First-principles data

Crystal & Symmetry & Method & Incompressibility [GPa] \\
\hline
Al$_2$Au$_2$SrK & #8 & PET-OMat-S (machine-learned potential) & 39 \\